Calculated properties

Compound & Functional & Formation energy per atom [eV per atom] & measured \\
\hline
rhombohedral cuprous ferrite & DFT-r2SCAN & -1.2 & formation enthalpy -127.3 kcal/mol (single crystal, 298 K) \\